{"formula": "hydroxylated m-HfO2(001) at a bridging OH coverage of 7.6 nm⁻²", "case": "surface O atom (bonded to 2 Hf, and to C of the adsorbate; 0.1 Å below the adsorbate-free surface's top heavy atom) beside reacted hexafluorobutadiene (turned into C4HF6 (with H from the slab, on Hf and O)), adsorbate coverage of 0.95 per nm²", "xc": "r2SCAN on r2SCAN+rVV10 geometries", "remark": "other products may be lower", "Bader charge of O (ground state) [e]": -1.29, "Bader charge of O (with the core hole, counting its charge) [e]": -0.75}
{"formula": "SiO2 (amorphous, 4.1 surface OH per nm²)", "case": "surface O atom (bonded to Si; accepting an H bond from O; 0.7 Å below the adsorbate-free surface's top heavy atom) beside intact adsorbed OH, adsorbate coverage of 0.69 per nm²", "xc": "r2SCAN on r2SCAN+rVV10 geometries", "remark": "one small patch, and a learned potential made the glass; the surface is metastable, as it has a lower form; a bond of the surface opens", "Bader charge of O (ground state) [e]": -0.88, "local spin moment of O (ground state) [μB]": 0.69}
{"formula": "monoclinic ZrO2", "sg": "P21/c, #14", "case": "pair made of substitutional tantalum on the zirconium site and a vacancy on the oxygen sublattice, net charge -3, at the O lattice position having 3 Zr atoms 2.05 to 2.16 Å away", "xc": "r2SCAN", "Bader charge of O (one atom 3.2 Å from the defect's centre) [e]": -1.38, "Bader charge of Zr (one atom 3.3 Å from the defect's centre) [e]": 2.51, "Bader charge of O (mean over 2 atoms 3.4 Å from the defect's centre) [e]": -1.32, "Bader charge of O (mean over 3 atoms 3.6 Å from the defect's centre, the lower in value of 2 sorts there) [e]": -1.38, "Bader charge of O (mean over 2 atoms 3.6 Å from the defect's centre, the higher in value of 2 sorts there) [e]": -1.32, "Bader charge of Zr (one atom 3.9 Å from the defect's centre) [e]": 2.64}
{"formula": "alpha-Al2O3", "sg": "R-3c", "case": "Ca on Al's site next to F on O's site, charge 0", "xc": "r2SCAN", "Bader charge of O (one atom 3.0 Å from the defect's centre) [e]": -1.67, "Bader charge of O (mean over 2 atoms 3.2 Å from the defect's centre) [e]": -1.65, "Bader charge of O (one atom 3.3 Å from the defect's centre) [e]": -1.67, "Bader charge of O (one atom 3.4 Å from the defect's centre) [e]": -1.67}